crystal & space group & case & functional & remark & result \\
\hline
monoclinic zirconium(IV) oxide & - & Sn replacing Zr (Sn_Zr), net spin moment: 1 μB for charge -1, 0 μB for charge -2 & DD-r2SCAN + one-dimensional multiphonon theory with HSE06 coupling & one charge is never the lowest (negative U); from an extrapolated curve; such values missed their lab check badly, and real capture can be far faster & electron capture cross-section σn at 300 K via direct multiphonon emission, defect charge q = -1 before capture 3.3e-16 cm² \\
hafnium zirconate (HfZrO₄) & No. 7 & C replacing O (C_O), O site, 1 Hf + 2 Zr neighbours at a mean 2.11 Å, net moment 0 μB at charge 0 and 1 μB at charge -1, metastable form at charge -1 & DD-r2SCAN + one-dimensional multiphonon theory with HSE06 coupling & one charge is never the lowest (negative U); a lower electronic state was found; one vibration describes it poorly; from an extrapolated curve; other routes probably dominate; such values missed their lab check badly, and real capture can be far faster & electron capture cross-section σn at 300 K via direct multiphonon emission, defect charge q = 0 before capture 5.6e-17 cm² \\
monoclinic hafnium(IV) oxide & - & Ti–Li defect pair (Ti_Hf–Liᵢ), net spin moment: 1 μB for charge 0, 2 μB for charge -1 & DD-r2SCAN + one-dimensional multiphonon theory with HSE06 coupling & from an extrapolated curve; near or past the s-wave limit, so it only shows fast capture; such values missed their lab check badly, and real capture can be far faster & electron capture cross-section σn at 300 K via direct multiphonon emission, defect charge q = 0 before capture 1.7e-14 cm² \\
gallium mononitride (GaN) & - & Li–Mg defect pair (Li_Ga–Mg_Ga), net spin moment: 1 μB for charge -2, 0 μB for charge -3 & HISS + one-dimensional multiphonon theory with HSE06 coupling & the pair isn't bound at some charges; such values missed their lab check badly, and real capture can be far faster & electron capture cross-section σn at 300 K via direct multiphonon emission, defect charge q = -2 before capture 5.9e-21 cm² \\
beta-gallium sesquioxide & No. 12 & C–vacancy defect pair (C_O–V_O), O sites with 3 Ga ligands, mean bond length 1.91 Å, and 4 Ga ligands, mean bond length 2.01 Å, net spin moment 0 μB when the charge is +2 and 1 μB when it is +1, metastable geometry at charge +2 & r2SCAN + one-dimensional multiphonon theory with HSE06 coupling & one charge is never the lowest (negative U); the host also self-traps holes; the repulsion is overstated; such values missed their lab check badly, and real capture can be far faster & direct nonradiative multiphonon hole capture cross section at T = 300 K, initial charge state +1 6.7e-22 cm² \\
gallium monoarsenide (GaAs) & - & N–H defect pair (N_As–Hᵢ), μ_tot(q = 0) = 1 μB, μ_tot(q = -1) = 0 μB, q = -1 in a metastable atomic configuration & HSE06 + one-dimensional multiphonon theory & such values missed their lab check badly, and real capture can be far faster & electron capture cross-section σn at 300 K via direct multiphonon emission, defect charge q = 0 before capture 1.9e-15 cm²; electron capture cross-section σn at 150 K via direct multiphonon emission, defect charge q = 0 before capture 2.7e-16 cm²; electron capture cross-section σn at 450 K via direct multiphonon emission, defect charge q = 0 before capture 3.3e-15 cm²; electron capture coefficient Cn at 300 K by direct multiphonon capture, initial charge state 0 9.2e-08 cm³/s; local Arrhenius activation energy of the electron-capture cross-section σn at about 300 K, trap charge 0 before capture 0.05 eV \\
4H-carborundum & No. 186 & complex of vanadium replacing Si and a vacancy on the Si sublattice, hexagonal and quasi-cubic Si sites, net spin 0 μB at charge +1 and 1 μB at charge 0, metastable configuration at charge +1 & HSE06 + one-dimensional multiphonon theory & the same atoms are lower as another defect; the spin is unsure; may be a broken-symmetry spin state; such values missed their lab check badly, and real capture can be far faster & direct nonradiative multiphonon hole capture cross section at T = 300 K, initial charge state 0 1.4e-15 cm²; direct nonradiative multiphonon hole capture cross section at T = 150 K, initial charge state 0 2.1e-15 cm²; direct nonradiative multiphonon hole capture cross section at T = 450 K, initial charge state 0 1.1e-15 cm²; nonradiative hole capture coefficient at 300 K, direct multiphonon emission, for a centre initially in charge state 0 1.3e-08 cm³/s; Ea(σp) near 300 K, q = 0 before capture -0.02 eV \\
rutile tin(IV) oxide & No. 136 & Zn replacing Sn (Zn_Sn), net spin moment: 1 μB for charge -1, 0 μB for charge -2 & r2SCAN + one-dimensional multiphonon theory with HSE06 coupling & from an extrapolated curve; near or past the s-wave limit, so it only shows fast capture; such values missed their lab check badly, and real capture can be far faster & direct nonradiative multiphonon hole capture cross section at T = 300 K, initial charge state -2 2.6e-13 cm² \\